First-principles data

Q: What does optB88-vdW//rev-vdW-DF2 give for SiH2Cl2* → SiHCl2* + H* on Rh(211) (remark: not checked against measurements)?
A: The energy change of the surface reaction, each species adsorbed on its own is -1.58 eV.

Task: estimate the rev-vdW-DF2 result for the surface reaction C5H5* → cyclo[CCHCHCHCH]* + H* over Mo(111) (remark: not checked against measurements).
Answer: energy change of the surface reaction, each species adsorbed on its own -0.03 eV